PH/Cu(111) adsorption system
functional: rev-vdW-DF2
net Bader charge on the adsorbate: -0.25 e
work function change on adsorption (one adsorbate per 0.9 nm²): -0.21 eV
highest harmonic wavenumber of the adsorbate: 2279 cm-1

CH3NCH on a C54 TiSi2(131) surface terminated by both Si and Ti atoms (indexed with a < b < c)
functional: rev-vdW-DF2
net Bader charge on the adsorbate: -1.50 e
work function change on adsorption (one adsorbate per 1.11 nm²): -0.49 eV
highest harmonic wavenumber of the adsorbate: 3016 cm-1